First-principles data

Within PET-OMat-S (machine-learned potential), HfRuNi4 (F-43m, No. 216) is found to have a formation energy per atom of -0.3 eV per atom.